Simulation summary

vdW-DF3-opt1 predicts that kyanite (Al2SiO5) (P-1) has a computed widest gap near the Fermi level of 5.566 eV and a computed gap between filled and empty levels of 5.566 eV. Measurements on Al2SiO5 (P-1) find a band gap of 9.4 eV (kyanite, 300 K, normal-incidence specular reflectance).